Calculated properties

formula; system; functional; remark; ¹¹⁵In C_Q [MHz]
amorphous InGaZnO₄ (a-InGaZnO₄); "In atom (bonded to 5 O; 2.10 Å from the defect) at an O vacancy (charge +2; the missing O was bonded to 1 In, 1 Ga and 1 Zn; nearest metals In at 2.1 Å, Zn at 2.2 Å, Ga at 2.4 Å, Zn at 2.9 Å and Zn at 3.0 Å)"; LAK on r2SCAN geometries; "such values missed their lab check, which had only other elements; a learned potential made the glass"; -216